Computed values

HSE06 + transition-state theory with r2SCAN prefactors gives missing oxygen atom in amorphous In-Zn oxide with an In-to-Zn atomic ratio of 1:2 (156-atom cell, configuration 6) (remark: a learned potential made the glass; not checked against measurements; the highest saddle's energy is only estimated) an activation energy of the defect's diffusivity (charge +2, 100 to 400 °C) of 1.24 eV and a log10 of the diffusivity's Arrhenius prefactor in cm²/s (charge +2, 100 to 400 °C) of -0.8.

DD-PBE0 on HSE06 geometries predicts that C replacing N paired with H in an interstitial position (C_N–H_i) in Si2N2O (No. 36) (charge -1, spin 1/2, about C1 symmetry, nucleus: O with 2 Si at 1.60 to 1.64 Å, 2.34 Å from the atom with the most spin) (remark: this charge is never the stable one) has an isotropic ¹⁷O hyperfine coupling a of -42.1 MHz, an axial ¹⁷O hyperfine coupling b (A∥ = a + 2b) of -7.72 MHz, a quadrupole coupling eQVzz/h of ¹⁷O of -5.35 MHz and a net spin on the atom (in its Voronoi cell) of 0.047 electrons.

HSE06 + Boltzmann transport with a constant relaxation time gives intermetallic AuCd3 (No. 185) (at the r2SCAN equilibrium geometry) (remark: the same calculation in r2SCAN missed its lab check on Hall coefficients for a constant mean free path) an ordinary weak-field Hall coefficient at 295 K (negative if electron-like) (field along a) of 1.92 ×10⁻¹⁰ m³/C, an ordinary weak-field Hall coefficient at 295 K (negative if electron-like) (field along c) of -0.297 ×10⁻¹⁰ m³/C and an ordinary weak-field Hall coefficient at 295 K (negative if electron-like) (averaged over directions) of 1.18 ×10⁻¹⁰ m³/C.

DD-RSH-CAM predicts that C replacing Hf (C_Hf) in ferroelectric orthorhombic HfO2 (remark: a further charge may be stable) has a lowest stable charge of -4 e.